formula	space group	theory	bulk modulus [GPa]
Al₆InSb₇	R3m, rhombohedral	PET-OMat-S+D3(BJ) (machine-learned potential)	52